Calculated properties

NbP (niobium monophosphide) [I4$_1$md, tetragonal], -3% biaxial strain parallel to (110) by DFT-PBE -> lowest optical phonon at the zone centre (negative if imaginary) 187.1 cm⁻¹
BaSr$_2$Ru$_3$O$_9$ [Cmmm, orthorhombic], -1.5% biaxial strain parallel to (100) by SevenNet-l3i5 (machine-learned potential) -> volume 13 Å³/atom
InNbCS [R3m, rhombohedral] by DFT (r2SCAN) -> mean electron effective mass 0.91 m_e
MgCdZn$_2$O$_4$ [P3m1, trigonal], -1.5% biaxial strain parallel to (0001) by DFT (LDA) (remark: doubtful: the gap is so narrow that the bands may be inverted) -> hole mass (harmonic mean over directions) 0.358 m_e